Computed values

- Cu₅Ni₅La₂ [Amm2], -4.5% equibiaxial strain in (001), other strain components zero: optB88-vdW N(E) within ~0.4 eV of E_F 0.478 states/eV per atom
- Hf₂N₂O [P2₁/m]: r2SCAN minimum distance from Hf to any other atom 1.988 Å